Computed values

Compound & Space group & Case & Theory & Remark & ΔE (vs. C2/m phase) [meV per atom] \\
\hline
NbAs2 & C2/m & started as C2 & MS2 & doubtful: it includes the strain energy of another functional's geometry & -0.04 \\
CaCu$_2$Sn$_2$ & #139 & - & SevenNet-0 (machine-learned potential) & - & 55.44 \\
In4Bi & P-3m1 & - & PBEsol & - & 12.21 \\
CoGe & #216 & - & PET-OMat-S (machine-learned potential) & - & 697.7 \\
GaSb$_2$Se & #160 & - & HSE06 & doubtful: it includes the strain energy of another functional's geometry & 103.1 \\
CuAsSe$_4$ & #109 & - & PET-OMAD-S (machine-learned potential) & - & 206.9 \\
PdSnSe4 & C2/m & started as P-1 & HSE06 & doubtful: it includes the strain energy of another functional's geometry & 0.01 \\
InSb & - & - & OFR2 & - & -285.2 \\
AsS$_2$ & #164 & - & MS0 & doubtful: it includes the strain energy of another functional's geometry & 101.3 \\
Zn$_3$Sb$_2$ & #167 & - & OFR2 & doubtful: it includes the strain energy of another functional's geometry & 55.16 \\
C & #63 & - & r2SCAN & - & 82.97 \\
YZnIn & #189 & - & AM05 & doubtful: it includes the strain energy of another functional's geometry & 40.39 \\
GeO$_2$ & #141 & - & r2SCAN & doubtful: two programs disagree under PBEsol & -36.75 \\
CrAs2 & Cmc21 & - & PBEsol+SOC & doubtful: it includes the strain energy of another functional's geometry & 52.83 \\
PbAs & P-3m1 & - & PET-OMat-S (machine-learned potential) & doubtful: it includes the strain energy of another functional's geometry & 138.0 \\
CoFe & R-3m & - & MEAM (force field) & - & -26.76 \\
SbSe$_2$ & #164 & - & LDA & doubtful: it includes the strain energy of another functional's geometry & 46.45 \\
Nb3Cr & P4/mmm & - & AM05 & doubtful: it includes the strain energy of another functional's geometry & -16.17 \\
YO$_2$ & #225 & - & LDA & doubtful: it includes the strain energy of another functional's geometry & 314.2 \\
CdI2-type SiS2 & P-3m1 & - & rev-vdW-DF2 & - & -124.7 \\
1T-TiS$_2$ & #164 & - & LDA & doubtful: it includes the strain energy of another functional's geometry & -185.2 \\
Cs$_3$RhF$_6$ & #225 & - & TM & doubtful: it includes the strain energy of another functional's geometry & 3.40 \\